Calculated properties

ordered YSc0.5Ga0.5N2 (space group P4mm, #99) was studied in WC, where its reciprocal of the direction-averaged inverse hole effective mass equals 0.354 mₑ.
Within GGA-PBE, PbFCl-type zirconium oxysulfide (under biaxial strain of +1.5% in the (001) plane, other dimensions fixed) (remark: without LO-TO splitting) is found to have a highest-frequency Γ mode without LO–TO splitting of 524 cm-1.